At the DFT (PBEsol) level, a (110) slab of MgPtCuIn (space group F-43m) (11.2 Å thick film) shows a surface energy σ of 1.08 J/m2.

At the r2SCAN+SOC level, a hafnium-on-niobium substitution (Hf<sub>Nb</sub>) in ordered Ta<sub>0.5</sub>Nb<sub>0.5</sub> (space group Fd-3m) (1 out of 16) shows a substitution energy of 0.30 eV.

According to DFT (r2SCAN), a neutral silicon-site vacancy (V<sub>Si</sub>) in Ti<sub>3</sub>FeAl<sub>3</sub>Si<sub>2</sub> (space group P31m) (27-atom simulation cell, with respect to the elemental phases) has a ΔE<sub>f</sub> of 2.28 eV.

At the DFT (PBEsol) level, a neutral manganese-site vacancy (V<sub>Mn</sub>) in MnPd<sub>3</sub> (space group P6<sub>3</sub>/mmc) (24-atom host supercell) shows a density of states N(E) averaged over approximately E<sub>F</sub> ± 0.4 eV of 1.104 states/eV per atom, a near-E<sub>F</sub> spin polarization of 10.98 %, a net μ<sub>spin</sub> per cell of 24 μB and a maximum spin magnetic moment on a single atom of 3.963 μB.

According to hybrid DFT (HSE06), a (001) film of Rh2Ni3 (about 13 Å thick ({110} on the underlying cubic axes), with Pt for the outermost Ni) (remark: doubtful) has a vacuum work function of 5.10 eV.

At the hybrid DFT (HSE06) level, a neutral sulfur-on-lead antisite (S<sub>Pb</sub>) (site 2 of 2) in Mg<sub>2</sub>Pb<sub>3</sub>S<sub>5</sub> (space group C2/m) (40-atom simulation cell, with respect to the elemental phases) (remark: doubtful: it includes the strain energy of another functional's geometry) shows a ΔE<sub>f</sub> of 2.23 eV.

At the DFT (r2SCAN) level, O substituting for F (site 1 of 3) in NiBiF5 (space group C2/c) (1 in 20) (remark: not the ground state) shows a net μ<sub>spin</sub> per cell of 9 μB and a maximum spin magnetic moment on a single atom of 1.902 μB.

At the r2SCAN+D4 level, a neutral oxygen-site vacancy (V<sub>O</sub>) (3-fold site) in BaCu<sub>2</sub>O<sub>3</sub> (space group Cmmm) (36-atom host supercell) shows a density of states N(E) averaged over approximately E<sub>F</sub> ± 0.4 eV of 0.263 states/eV per atom.

At the DFT (r2SCAN) level, a (10-10) slab of ordered Zr<sub>0.5</sub>Ti<sub>0.5</sub>N (space group P-3m1) (9.0 Å thick film) shows a vacuum work function of 3.76 eV.

At the PET-OMAD-S (machine-learned potential) level, HgZn<sub>4</sub>S<sub>4</sub>Se (space group Imm2) shows an average volume per atom of 20.9 Å^3/atom.

At the DFT (r2SCAN) level, a neutral zirconium-site vacancy (V<sub>Zr</sub>) in Sc<sub>2</sub>HfZr<sub>4</sub>Ti (space group P4/mmm) (32-atom host supercell) shows a mean radial shift ⟨Δr⟩ of the defect's first neighbours (negative if inward) of 0.038 Å and a largest displacement magnitude among host-lattice atoms of 0.187 Å.

According to hybrid DFT (HSE06), Ni6ZnGa8 (space group R-3) has a density of states N(E) averaged over approximately E<sub>F</sub> ± 0.4 eV of 0.254 states/eV per atom.

According to DFT (PBEsol), a (11-20) slab of Ba<sub>2</sub>PtNi (space group R3m) (4.3 Å thick film) has a net magnetization of 0.00 Bohr magnetons per atom.

According to r2SCAN+rVV10, Cu substituting for Ir in Ca2RuIrSn4 (space group Amm2) (1 in 4) has a density of states N(E) averaged over approximately E<sub>F</sub> ± 0.4 eV of 0.422 states/eV per atom.

According to PBEsol+DMFT, Co<sub>2</sub>CuAl<sub>2</sub> (space group I4/mmm) has a theoretical electronic band gap of 0.00 eV.

At the DFT (r2SCAN) level, a silicon-on-aluminum substitution (Si<sub>Al</sub>) (site 1 of 3) in Ca<sub>2</sub>IrPt<sub>3</sub>Al<sub>4</sub> (space group C222) (1 out of 12) shows a unit-cell parameter a of 5.994 Å, a lattice constant b of 5.999 Å, a cell parameter along the c axis of 10.19 Å, a mean distance between the dopant and its 4 nearest neighbours of 2.448 Å and a relative variation of the volume per atom of -0.500 %.